Calculated properties

formula, space group, functional, calculated band gap [eV]
AuN4Sr8, R-3m, LDA, 0.0